DFT results

delta-MoN (P63mc) / PBEsol / N(E) within ~0.4 eV of E_F 0.399 states/eV per atom
TiVO4 (P21) / PBEsol / lattice parameter a 5.294 Å / lattice constant b 5.295 Å / lattice constant c 5.389 Å / ρ 4.108 g cm⁻³ / average nearest-neighbour interatomic distance 1.891 Å / angle between the a and c axes of the conventional cell 119.4 degrees
lanthanum scandium indium oxide (La₄ScIn₃O₁₂) (P1̄) / MACE-MPA-0+D3(BJ) (machine-learned potential) / compression modulus 153 GPa
2H-CuInO2 (P63/mmc), (11-20) surface, 6.6 Å film / LDA / γ_surf 1.06 J/m2